First-principles data

r2SCAN+rVV10 gives an unsupported 7-cation-layer HfO2 (210) slab cleaved from the antipolar Pbca phase (indices defined for lattice constants 10.0, 5.2, 5.0 Å, nothing adsorbed) (remark: not checked against measurements; the k-mesh can miss a band edge) an ionisation energy (face with the higher vacuum level) of 5.55 eV, an ionisation energy (face with the lower vacuum level) of 5.44 eV, an electron affinity (face with the higher vacuum level) of 1.75 eV, an electron affinity (face with the lower vacuum level) of 1.64 eV and a calculated band gap (counting any surface states) of 3.80 eV.

r2SCAN+rVV10 gives a free-standing (110) film of 3 cation layers cut from non-polar orthorhombic (Pbcn) ZrO2 (indexed on a 5.0 × 5.6 × 5.2 Å cell, bare) (remark: not checked against measurements; the Pbcn crystal isn't quite a minimum; it may have no barrier to the lower form; only metastable; the k-mesh can miss a band edge) an ionisation energy (mean of both faces) of 6.33 eV, an electron affinity (mean of both faces) of 2.12 eV and a calculated band gap (counting any surface states) of 4.22 eV.

one-shot HSE06 on r2SCAN+rVV10 orbitals and geometries predicts that a nonpolar o-phase (Pbcn) Hf0.5Zr0.5O2 (010) film with 5 layers of metal ions and vacuum on both sides (4.9 x 5.7 x 5.2 Å reference cell for hkl, interleaved Hf and Zr planes, uncovered surfaces) (remark: this method missed its lab check; the k-mesh can miss a band edge) has an ionisation energy (from the bulk band edge, face with the higher vacuum level) of 8.73 eV and an ionisation energy (from the bulk band edge, face with the lower vacuum level) of 8.50 eV.